[MS1] hexagonal BaMn2Al9 (space group No. 191): density of states within about 0.4 eV of the Fermi energy = 0.347 states/eV per atom, spin polarization near EF = -40.24 %, largest local magnetic moment (spin contribution) = 1.886 Bohr magnetons
[LDA] AsCl6K2Tl (space group No. 146), Rb-on-K substitution (site 1 of 2), site fraction 1/6 (remark: doubtful: it includes the strain energy of another functional's geometry): substitutional energy = -0.1 eV
[PBEsol] KNaMoO2F4 (space group P4/nmm), (100) surface, 6.0 Å film: ionisation energy = 7.1 eV
[vdW-DF3-opt2] hexagonal Bi3Se3O (space group No. 176), V_Bi×, supercell of 28 atoms (remark: doubtful): density of states within about 0.4 eV of the Fermi energy = 0.177 states/eV per atom
[PBEsol] hexagonal Mg2Ni3In3 (space group No. 193), Cd_In, 1 of 12 replaced: density of states within about 0.4 eV of the Fermi energy = 0.411 states/eV per atom
[BEEF-vdW] tetragonal Fe8Ga(110) slab (space group No. 139), film thickness 6.0 Å: density of states within about 0.2 eV of the Fermi energy = 1.229 states/eV per atom, spin polarization near EF = -66.46 %, largest local magnetic moment (spin contribution) = 2.702 Bohr magnetons
[r²SCAN] AuIn8Bi2, (100) slab, around 8 Å in thickness, indices relative to the ordered structure's axes, outermost In exchanged for Ag (remark: doubtful): density of states within about 0.2 eV of the Fermi energy = 0.469 states/eV per atom
[optPBE-vdW] LaYPdCu (space group F-43m), (110) surface, 7.5 Å film (remark: doubtful): density of states within about 0.2 eV of the Fermi energy = 0.897 states/eV per atom
[SevenNet-0 (machine-learned potential)] Bi2O2ClBr, Br_Cl× in a sheet, supercell of 24 atoms at an in-plane biaxial strain of -2%, chemical potentials of the pure elements: formation energy = 0.3 eV
[rMS-RPBEl] tetragonal CuZn8(110) slab (space group No. 139), film thickness 11.4 Å: vacuum work function = 4.3 eV
[PBEsol] MnFe3Ni8 (space group F222), neutral Mn-on-Fe antisite (next to 12 Ni), 36-atom cell: density of states within about 0.4 eV of the Fermi energy = 1.114 states/eV per atom, spin polarization near EF = -22.77 %, net spin magnetization integrated over the cell = 47.74 Bohr magnetons, largest local magnetic moment (spin contribution) = 3.088 Bohr magnetons
[r²SCAN] monoclinic Mn2TiSe4 (space group No. 8): separation of the closest pair of atoms = 2.526 angstrom
[r²SCAN+rVV10] tetragonal MgNiSi(100) slab (space group No. 129), film thickness 7.7 Å: density of states within about 0.2 eV of the Fermi energy = 0.419 states/eV per atom
[PBEsol] TaTi2SiC4 (space group P3m1): c33 = 291.6 GPa, c44 = 39.55 GPa, Poisson's ratio νH in the Hill approximation = 0.356, polycrystalline P-wave velocity = 6.808 km/s, polycrystalline transverse sound velocity = 3.218 km/s, ΘD (elastic) = 464.5 K
[TPSS] monoclinic ZrTiNi4Si12 (space group No. 12): calculated bandgap = 0.0 eV
[LDA] rhombohedral Na3InCl6 (space group No. 148), Se_Cl, 1 of 18 replaced (remark: doubtful: it includes the strain energy of another functional's geometry): substitutional energy = 3.3 eV
[PET-OMat-S (machine-learned potential)] tetragonal La4YIn5 (space group No. 123): Hill shear modulus = 16.91 GPa, aggregate Young's modulus Y (VRH) = 45.46 GPa, c11 = 53.72 GPa, c12 = 46.17 GPa, c13 = 44.86 GPa, c33 = 59.34 GPa
[r²SCAN] orthorhombic ordered Hf1.5Zr0.5O (space group No. 74): mean atomic volume = 16 Å³ per atom
[PBEsol+DMFT] tetragonal CoGa2 (space group No. 139): max. long-lived d moment (PM state) = 0.173 Bohr magnetons, largest instantaneous d-shell moment m_inst = 1.378 Bohr magnetons, quasiparticle mass enhancement = 1.310
[SevenNet-0 (machine-learned potential)] orthorhombic Co6Ni3Cu (space group No. 38), V_Ni× (next to 8 Co, 2 Cu and 2 Ni), 30-atom supercell, referenced to the pure elements: formation energy = 0.9 eV
[LDA] tetragonal RuZn3(100) slab (space group No. 139), film thickness 9.3 Å: calculated bandgap = 0.0 eV
[MACE-MPA-0+D3(BJ) (machine-learned potential)] Li2HfTiRh2Pb2 (space group P-4m2): mean atomic volume = 16 Å³ per atom
[r²SCAN] orthorhombic Co2NiAl3 (space group No. 65): K0 = 178 GPa
[DSH] trigonal MgZn7S5Se3 (space group No. 156), S_Se× (site 3 of 3), supercell of 48 atoms: calculated max. energy gap near EF = 3.275 eV, calculated electronic gap between occupied and empty levels = 3.275 eV
[r²SCAN] monoclinic zinc tungstate (space group No. 13), Ir_Zn, 1 of 4 replaced: net spin magnetization integrated over the cell = 1 Bohr magnetons, largest local magnetic moment (spin contribution) = 0.219 Bohr magnetons
[PBEsol] LuHCl, O substituting for H in a sheet, 1 in 8 (remark: doubtful): vacuum work function = 3.7 eV
[PET-OMAD-S (machine-learned potential)] trigonal MgYAu2Zn2 (space group No. 164), Cd_Zn, 1 of 12 replaced: substitutional energy = 0.3 eV
[LDA] tetragonal BaCu2O2 (space group No. 141), Pb_Cu, 1 of 12 replaced (remark: doubtful: it includes the strain energy of another functional's geometry): substitutional energy = 1.1 eV
[HSE06] hexagonal MgSn5(10-10) slab (space group No. 189), film thickness 4.9 Å: vacuum work function = 4.3 eV
[HSE06] hexagonal La2Cu3Al (space group No. 194), Cu_Al×, 36-atom supercell, referenced to the pure elements (remark: doubtful: it includes the strain energy of another functional's geometry): formation energy = 1.1 eV
[PBEsol] cubic silver tetracyanoborate (space group No. 215), Zn_Ag, 25% Zn substitution: calculated max. energy gap near EF = 3.746 eV, calculated electronic gap between occupied and empty levels = 0.000 eV
[r²SCAN] trigonal Pt12NbAl17 (space group No. 162): a = 7.363 angstrom, lattice parameter c = 10.35 angstrom